| formula | symmetry | case | functional | ΔE_sub [eV] |
|---|---|---|---|---|
| Hf2Nb3C5 | C2/m | Nb-site Zr (Zr(Nb)) (site 2 of 2), substituted fraction x = 1/9 | r2SCAN | -0.74 |
| Al4N3P | Cmc2_1 | N-site C (C(N)) (site 1 of 2), substituted fraction x = 1/18 | HSE06 | 3.73 |